crystal  space group  method  result
LiFeAs  I-4m2  DFT (r2SCAN)  density 4.66 g/cm³; energy above competing phases 201 meV/atom; cohesive energy 3.33 eV/atom; states at Fermi level 0.42 per eV per atom
LiReO4  P3121  DFT (r2SCAN)  magnetic moment 0.00 μB/atom